First-principles data

crystal & symmetry & system & theory & remark & result \\
\hline
trigonal Sn3Ge4C & P3m1, No. 156 & at p = 6 GPa & r2SCAN+D3(BJ) & - & mean density of states in a window of roughly ±0.2 eV centred on E_F 0.136 states/eV per atom \\
rhombohedral In3GaAsP3 & R3m, No. 160 & - & r2SCAN+rVV10 & - & calculated direct gap E_g,dir 0.500 eV \\
cubic MgZrCuAg & F-43m, No. 216 & - & HSE06 hybrid DFT & - & mean density of states in a window of roughly ±0.2 eV centred on E_F 0.343 states/eV per atom; average v_F 5.856 10⁵ m/s \\
NbRuNiAl & F-43m & - & HISS & without LO-TO splitting & top zone-centre optical mode 305 cm^-1 \\